First-principles data

With PBEsol, we obtain for Sr substituting for U in USi3 [Pm-3m] (1 in 8) (remark: doubtful) a ΔE<sub>sub</sub> of 2.49 eV. With r²SCAN, we obtain for SrNiAs<sub>2</sub> [Cmcm] (remark: doubtful) an average DOS within approximately ±0.2 eV of the Fermi level of 0.323 states/eV per atom. With HSE06, we obtain for Zn substituting for Ni in ScNi2 [Fd-3m] (25% Zn) an average DOS within approximately ±0.4 eV of the Fermi level of 0.457 states/eV per atom. With PBEsol, we obtain for Cd<sub>5</sub>S<sub>3</sub>Se<sub>2</sub> (010) [Imm2] (film thickness 10.5 Å) an EA of 4.39 eV. Calculations on P replacing Si in a sheet of silicon carbide (6.25% P substitution) with PBEsol yield a valence band maximum below the vacuum level of 3.21 eV. With PBEsol, we obtain for Sr replacing Lu in zircon-type lutetium orthovanadate [I4<sub>1</sub>/amd] (substituted fraction x = 1/6) (remark: doubtful: the moment doesn't fit the electron count, so bands are partly filled on this k-mesh) a total spin magnetic moment of the cell of 0.659 Bohr magnetons and a largest on-site spin moment of 0.052 Bohr magnetons. Calculations on TaNb2Mo3 [Cmm2] with HISS yield a theoretical E<sub>gap</sub> of 0.00 eV. With PBEsol, we obtain for ZrIr<sub>2</sub>Ni [P4/mmm] an average DOS within approximately ±0.4 eV of the Fermi level of 0.763 states/eV per atom, a shear modulus (VRH average) of 132.7 GPa, a Hill-averaged Young's modulus of 340.1 GPa, a single-crystal elastic constant C11 of 396.7 GPa, a single-crystal elastic constant C12 of 179.5 GPa and a single-crystal elastic constant C13 of 201.8 GPa. With r²SCAN, we obtain for a neutral Na-on-Y antisite (site 2 of 2) in sodium yttrium oxide [C2/c] (simulation box of 32 atoms) a total spin magnetic moment of the cell of 2 Bohr magnetons and a largest on-site spin moment of 0.260 Bohr magnetons. Calculations on LaCo<sub>2</sub>SiP (100) [I4mm] (film thickness 7.9 Å) with PBEsol yield a ⟨d<sub>NN</sub>⟩ of 2.321 Å, a slab thickness between the outermost nuclei of 6.131 Å and a shortest interatomic contact of 2.121 Å. Calculations on a neutral Al-on-Ga antisite in InGa<sub>2</sub>AlAs<sub>4</sub> [C2/m] (simulation box of 32 atoms) with PBEsol yield an average DOS within approximately ±0.4 eV of the Fermi level of 0.379 states/eV per atom. With r²SCAN+rVV10, we obtain for Pd8ON15 [P1] (middle pair) a theoretical occupied-unoccupied gap of 0.000 eV. With LDA, we obtain for a neutral Ru vacancy (14-fold site) in NbRu<sub>3</sub>Si<sub>2</sub> [P4/mmm] (relative to the pure elements, supercell of 24 atoms) (remark: doubtful: it includes the strain energy of another functional's geometry) a formation enthalpy of 2.02 eV. With PBEsol, we obtain for the (010) surface of Sr2PdNiAs4 [Amm2] (11.1 Å film) a theoretical E<sub>gap</sub> of 0.00 eV. With HSE06, we obtain for a neutral Lu vacancy in Li3LuBr6 [C2] (50-atom cell, from the pure elements) (remark: doubtful: it includes the strain energy of another functional's geometry) a formation enthalpy of 11.18 eV. With r²SCAN, we obtain for Pt<sub>4</sub>Zn<sub>3</sub>Ga (100) [I4/mmm] (film thickness 4.0 Å) (remark: doubtful) an average DOS within approximately ±0.2 eV of the Fermi level of 0.421 states/eV per atom.